Relaxed structures from a DFT study of F on O's site in BeO (P63mc)

They can include metastable forms, forms that only their symmetry keeps from distorting, and reference structures, such as a clean host or a free molecule. Many lattices were held, and may come from another functional. Learned potentials proposed many of the starting structures, and made any amorphous part.

A supercell with the defect (52 Be, 1 F and 51 O atoms, charge -1), relaxed in r2SCAN:
104
Lattice="2.6907 -9.321 0 -9.4176 2.3303 0 0 -4.6605 -8.7411" pbc="T T T"
Be 1.382 -10.082 -8.74
Be -6.678 -5.51 -8.701
Be -4.085 -5.504 -8.711
Be -5.39 -7.763 -8.588
Be -5.387 -6.287 -7.152
O 0.006 -12.422 -7.093
O -6.75 -10.121 -7.092
O -4.024 -10.123 -7.092
O -1.34 -10.097 -7.099
O 1.357 -10.094 -7.088
O -2.697 -7.767 -7.097
O -0.002 -7.771 -7.103
O -1.347 -5.451 -7.094
O -3.978 -5.403 -7.051
O -8.082 -3.106 -7.094
O -5.378 -3.115 -7.09
O -5.387 -7.924 -6.97
O -6.789 -5.399 -7.044
Be -2.686 -10.89 -6.578
Be 0.018 -10.877 -6.58
Be -1.346 -8.531 -6.583
Be 0 -6.218 -6.566
Be -1.356 -3.9 -6.562
Be -8.088 -1.563 -6.579
Be -6.741 -8.58 -6.508
Be -4.023 -8.569 -6.527
Be 1.35 -8.541 -6.536
Be -2.699 -6.215 -6.536
Be -6.732 -3.888 -6.548
Be -4.033 -3.891 -6.548
O 0.023 -10.884 -4.945
O -6.743 -8.56 -4.872
O -4.017 -8.536 -4.906
O -1.337 -8.521 -4.945
O 1.338 -8.548 -4.89
O -2.684 -6.219 -4.888
O 0 -6.213 -4.909
O -6.732 -3.872 -4.901
O -4.034 -3.877 -4.902
O -1.354 -3.895 -4.905
O -8.099 -1.559 -4.941
O -5.378 -1.55 -4.924
O -5.383 -6.213 -4.781
Be -1.297 -10.073 -4.467
Be 1.352 -10.096 -4.366
Be -2.687 -7.767 -4.37
Be 0.007 -7.761 -4.373
Be -5.38 -7.73 -4.381
Be -6.695 -5.451 -4.378
Be -4.068 -5.456 -4.377
Be -1.35 -5.443 -4.367
Be -8.072 -3.107 -4.379
Be -5.381 -3.126 -4.407
Be -2.695 -3.111 -4.38
Be -0.013 -3.112 -4.367
Be -6.772 -0.756 -4.449
O -6.805 -0.755 -2.862
O -3.951 -0.74 -2.878
O -5.379 -3.083 -2.755
O 1.356 -10.09 -2.717
O -5.384 -7.772 -2.697
O -2.688 -7.776 -2.717
O 0.004 -7.751 -2.721
O -6.734 -5.414 -2.695
O -4.025 -5.42 -2.693
O -1.343 -5.437 -2.715
O -8.072 -3.099 -2.727
O -2.692 -3.1 -2.726
O -0.016 -3.113 -2.718
Be -5.376 -1.481 -2.567
Be -4.049 -8.552 -2.186
Be -1.333 -8.545 -2.19
Be 1.351 -8.53 -2.184
Be -5.382 -6.208 -2.197
Be -2.694 -6.213 -2.181
Be 0.007 -6.206 -2.18
Be -6.718 -3.864 -2.174
Be -4.045 -3.867 -2.173
Be -1.354 -3.882 -2.182
Be 0.003 -1.55 -2.185
Be -8.074 -1.547 -2.214
Be -2.689 -1.542 -2.219
F -5.362 -1.017 -1.15
O -8.048 -1.547 -0.559
O -2.719 -1.55 -0.563
O -1.322 -8.52 -0.53
O 1.343 -8.545 -0.535
O -5.386 -6.212 -0.529
O -2.686 -6.21 -0.533
O 0.015 -6.199 -0.533
O -6.714 -3.88 -0.527
O -4.053 -3.879 -0.526
O -1.35 -3.877 -0.536
O -0.014 -1.555 -0.535
O -6.744 0.789 -0.523
Be -2.689 -7.778 -0.008
Be -0.001 -7.765 0.001
Be -6.728 -5.435 -0.003
Be -4.041 -5.435 -0.005
Be -1.34 -5.433 -0.008
Be -2.723 -3.095 -0.004
Be 0.012 -3.104 -0.01
Be -1.366 -0.778 -0.007
Be -8.07 1.549 -0.002

A supercell with the defect (52 Be, 1 F and 51 O atoms, charge -1), relaxed in HSE06:
104
Lattice="2.6907 -9.321 0 -9.4176 2.3303 0 0 -4.6605 -8.7411" pbc="T T T"
Be 1.382 -10.082 -8.74
Be -6.682 -5.507 -8.7
Be -4.081 -5.499 -8.712
Be -5.39 -7.766 -8.589
Be -5.387 -6.286 -7.154
O 0.006 -12.422 -7.093
O -6.75 -10.12 -7.092
O -4.025 -10.123 -7.092
O -1.34 -10.097 -7.099
O 1.357 -10.094 -7.087
O -2.697 -7.767 -7.096
O -0.002 -7.77 -7.102
O -1.347 -5.45 -7.094
O -3.978 -5.404 -7.055
O -8.082 -3.105 -7.094
O -5.378 -3.114 -7.09
O -5.387 -7.922 -6.973
O -6.788 -5.399 -7.047
Be -2.685 -10.889 -6.578
Be 0.018 -10.877 -6.58
Be -1.347 -8.531 -6.583
Be 0 -6.217 -6.565
Be -1.356 -3.899 -6.562
Be -8.087 -1.562 -6.578
Be -6.741 -8.579 -6.509
Be -4.023 -8.569 -6.528
Be 1.349 -8.541 -6.536
Be -2.698 -6.215 -6.536
Be -6.732 -3.887 -6.548
Be -4.032 -3.891 -6.548
O 0.023 -10.884 -4.944
O -6.742 -8.56 -4.872
O -4.018 -8.536 -4.907
O -1.337 -8.521 -4.945
O 1.337 -8.547 -4.89
O -2.684 -6.218 -4.889
O 0 -6.213 -4.909
O -6.732 -3.873 -4.902
O -4.033 -3.878 -4.903
O -1.354 -3.895 -4.906
O -8.099 -1.56 -4.941
O -5.378 -1.55 -4.924
O -5.383 -6.212 -4.777
Be -1.298 -10.073 -4.467
Be -6.77 -0.757 -4.45
Be 1.352 -10.095 -4.366
Be -2.688 -7.767 -4.371
Be 0.006 -7.762 -4.373
Be -5.38 -7.731 -4.378
Be -6.696 -5.451 -4.375
Be -4.067 -5.455 -4.373
Be -1.35 -5.443 -4.367
Be -8.072 -3.107 -4.379
Be -5.381 -3.126 -4.406
Be -2.695 -3.111 -4.38
Be -0.013 -3.112 -4.367
O -6.804 -0.754 -2.861
O -3.952 -0.74 -2.878
O -5.379 -3.084 -2.757
O 1.356 -10.09 -2.718
O -5.384 -7.773 -2.696
O -2.688 -7.776 -2.718
O 0.004 -7.751 -2.721
O -6.735 -5.414 -2.695
O -4.024 -5.42 -2.692
O -1.343 -5.436 -2.714
O -8.072 -3.099 -2.727
O -2.692 -3.1 -2.726
O -0.016 -3.112 -2.718
Be -5.376 -1.48 -2.565
Be -4.048 -8.553 -2.186
Be -1.333 -8.545 -2.191
Be 1.351 -8.531 -2.184
Be -5.382 -6.208 -2.197
Be -2.694 -6.213 -2.18
Be 0.007 -6.206 -2.18
Be -6.718 -3.864 -2.175
Be -4.045 -3.867 -2.173
Be -1.354 -3.882 -2.182
Be 0.003 -1.551 -2.185
Be -8.074 -1.547 -2.214
Be -2.688 -1.542 -2.219
F -5.361 -1.024 -1.148
O -8.051 -1.547 -0.559
O -2.717 -1.55 -0.563
O -1.322 -8.521 -0.53
O 1.343 -8.545 -0.535
O -5.386 -6.212 -0.53
O -2.686 -6.212 -0.532
O 0.016 -6.199 -0.533
O -6.714 -3.882 -0.528
O -4.053 -3.88 -0.525
O -1.352 -3.878 -0.535
O -0.014 -1.555 -0.535
O -6.744 0.788 -0.523
Be -2.689 -7.779 -0.007
Be 0 -7.764 0
Be -6.728 -5.435 -0.003
Be -4.041 -5.436 -0.005
Be -1.34 -5.434 -0.008
Be -2.724 -3.095 -0.004
Be 0.011 -3.105 -0.01
Be -1.365 -0.778 -0.007
Be -8.071 1.549 -0.003

A supercell with the defect (52 Be, 1 F and 51 O atoms, charge -1), relaxed in PBEsol:
104
Lattice="2.6907 -9.321 0 -9.4176 2.3303 0 0 -4.6605 -8.7411" pbc="T T T"
Be 1.384 -10.08 -8.739
Be -6.676 -5.511 -8.696
Be -4.087 -5.504 -8.704
Be -5.39 -7.757 -8.591
O 0.007 -12.422 -7.093
O -6.751 -10.12 -7.094
O -4.024 -10.122 -7.093
O -1.34 -10.097 -7.098
O 1.357 -10.093 -7.087
O -2.697 -7.767 -7.097
O -0.002 -7.77 -7.103
Be -5.387 -6.28 -7.122
O -1.345 -5.451 -7.094
O -8.082 -3.104 -7.095
O -5.377 -3.114 -7.089
O -5.387 -7.922 -6.973
O -6.791 -5.397 -7.04
O -3.974 -5.402 -7.047
Be -2.685 -10.889 -6.578
Be 0.018 -10.876 -6.581
Be -1.347 -8.53 -6.584
Be 0.001 -6.218 -6.565
Be -1.356 -3.901 -6.561
Be -8.088 -1.56 -6.58
Be -6.745 -8.58 -6.509
Be -4.02 -8.57 -6.53
Be 1.346 -8.541 -6.534
Be -2.694 -6.216 -6.534
Be -6.734 -3.882 -6.547
Be -4.03 -3.887 -6.547
O 0.024 -10.885 -4.945
O -6.743 -8.56 -4.872
O -4.016 -8.535 -4.907
O -1.337 -8.52 -4.945
O 1.336 -8.548 -4.889
O -2.683 -6.219 -4.887
O 0 -6.213 -4.909
O -6.733 -3.871 -4.902
O -4.032 -3.877 -4.902
O -1.354 -3.895 -4.905
O -8.1 -1.56 -4.942
O -5.378 -1.55 -4.922
O -5.384 -6.213 -4.805
Be -1.297 -10.073 -4.47
Be -6.772 -0.757 -4.453
Be 1.351 -10.096 -4.365
Be -2.686 -7.768 -4.368
Be 0.005 -7.761 -4.371
Be -5.38 -7.734 -4.385
Be -4.065 -5.454 -4.38
Be -6.698 -5.45 -4.381
Be -1.349 -5.443 -4.365
Be -8.073 -3.106 -4.378
Be -5.381 -3.127 -4.406
Be -2.694 -3.11 -4.378
Be -0.013 -3.113 -4.366
O -6.807 -0.754 -2.861
O -3.95 -0.739 -2.877
O -5.379 -3.087 -2.758
O 1.356 -10.09 -2.717
O -5.383 -7.771 -2.702
O -2.687 -7.778 -2.716
O 0.003 -7.752 -2.72
O -6.733 -5.415 -2.701
O -4.025 -5.421 -2.698
O -1.343 -5.437 -2.714
O -8.072 -3.1 -2.726
O -2.692 -3.1 -2.725
O -0.016 -3.113 -2.718
Be -5.376 -1.482 -2.575
Be -4.048 -8.555 -2.185
Be -1.334 -8.549 -2.187
Be 1.351 -8.531 -2.185
Be -5.382 -6.208 -2.2
Be -2.694 -6.215 -2.181
Be 0.007 -6.206 -2.178
Be -6.717 -3.864 -2.176
Be -4.046 -3.867 -2.175
Be -1.355 -3.882 -2.181
Be 0.004 -1.551 -2.186
Be -8.074 -1.547 -2.211
Be -2.689 -1.542 -2.215
F -5.364 -1.031 -1.144
O -8.051 -1.545 -0.559
O -2.717 -1.548 -0.562
O -1.322 -8.525 -0.527
O 1.344 -8.544 -0.536
O -5.386 -6.213 -0.533
O -2.687 -6.212 -0.533
O 0.017 -6.199 -0.531
O -6.711 -3.879 -0.53
O -4.056 -3.878 -0.527
O -1.352 -3.877 -0.534
O -0.014 -1.554 -0.536
O -6.744 0.785 -0.523
Be -2.69 -7.782 -0.007
Be 0.001 -7.764 0.001
Be -6.727 -5.433 -0.005
Be -4.041 -5.435 -0.006
Be -1.341 -5.434 -0.008
Be -2.725 -3.093 -0.004
Be 0.012 -3.104 -0.01
Be -1.366 -0.778 -0.007
Be -8.072 1.548 -0.004

A supercell with the defect (52 Be, 1 F and 51 O atoms, charge -1), relaxed in RPBE:
104
Lattice="2.6907 -9.321 0 -9.4176 2.3303 0 0 -4.6605 -8.7411" pbc="T T T"
Be 1.384 -10.079 -8.739
Be -6.667 -5.519 -8.688
Be -4.097 -5.513 -8.696
Be -5.39 -7.741 -8.586
O 0.006 -12.421 -7.095
O -6.751 -10.117 -7.095
O -4.024 -10.12 -7.093
O -1.34 -10.097 -7.098
O 1.356 -10.093 -7.087
O -2.696 -7.765 -7.097
O -0.002 -7.77 -7.102
Be -5.387 -6.276 -7.126
O -1.344 -5.45 -7.094
O -8.081 -3.103 -7.097
O -5.378 -3.114 -7.09
O -5.388 -7.918 -6.968
O -6.793 -5.396 -7.033
O -3.972 -5.401 -7.039
Be -2.685 -10.888 -6.58
Be 0.018 -10.876 -6.582
Be -1.347 -8.53 -6.584
Be 0.002 -6.217 -6.565
Be -1.356 -3.899 -6.562
Be -8.088 -1.559 -6.582
Be -6.745 -8.578 -6.508
Be -4.02 -8.567 -6.53
Be 1.345 -8.541 -6.532
Be -2.693 -6.216 -6.532
Be -6.734 -3.882 -6.547
Be -4.03 -3.886 -6.547
O 0.024 -10.885 -4.945
O -6.742 -8.559 -4.871
O -4.016 -8.533 -4.907
O -1.337 -8.519 -4.945
O 1.335 -8.548 -4.886
O -2.682 -6.218 -4.885
O 0.001 -6.212 -4.909
O -6.735 -3.871 -4.903
O -4.031 -3.876 -4.903
O -1.354 -3.894 -4.905
O -8.1 -1.559 -4.944
O -5.378 -1.549 -4.923
O -5.384 -6.211 -4.805
Be -1.296 -10.071 -4.473
Be -6.773 -0.755 -4.456
Be 1.35 -10.096 -4.363
Be -2.686 -7.767 -4.368
Be 0.005 -7.76 -4.37
Be -5.38 -7.731 -4.385
Be -4.066 -5.454 -4.38
Be -6.698 -5.45 -4.381
Be -1.349 -5.442 -4.364
Be -8.073 -3.105 -4.378
Be -5.381 -3.13 -4.41
Be -2.693 -3.11 -4.378
Be -0.013 -3.112 -4.366
O -6.807 -0.751 -2.864
O -3.95 -0.737 -2.879
O -5.379 -3.092 -2.766
O 1.355 -10.09 -2.715
O -5.383 -7.77 -2.701
O -2.687 -7.777 -2.716
O 0.003 -7.751 -2.719
O -6.734 -5.414 -2.7
O -4.024 -5.42 -2.697
O -1.343 -5.436 -2.713
O -8.071 -3.098 -2.726
O -2.693 -3.099 -2.725
O -0.016 -3.112 -2.717
Be -5.376 -1.486 -2.594
Be -4.048 -8.556 -2.187
Be -1.335 -8.55 -2.188
Be 1.351 -8.53 -2.185
Be -5.382 -6.207 -2.2
Be -2.694 -6.214 -2.181
Be 0.007 -6.205 -2.178
Be -6.716 -3.862 -2.178
Be -4.047 -3.866 -2.176
Be -1.355 -3.881 -2.18
Be 0.004 -1.55 -2.186
Be -8.073 -1.546 -2.209
Be -2.69 -1.54 -2.214
F -5.364 -1.092 -1.149
O -8.048 -1.546 -0.557
O -2.72 -1.548 -0.56
O -1.328 -8.535 -0.528
O 1.344 -8.542 -0.536
O -5.384 -6.212 -0.533
O -2.688 -6.213 -0.532
O 0.015 -6.201 -0.531
O -6.706 -3.871 -0.53
O -4.059 -3.869 -0.527
O -1.352 -3.877 -0.534
O -0.013 -1.554 -0.536
O -6.739 0.775 -0.524
Be -2.691 -7.785 -0.007
Be -0.002 -7.768 -0.001
Be -6.725 -5.429 -0.006
Be -4.042 -5.431 -0.007
Be -1.341 -5.434 -0.008
Be -2.724 -3.091 -0.004
Be 0.014 -3.105 -0.01
Be -1.366 -0.777 -0.006
Be -8.069 1.546 -0.005
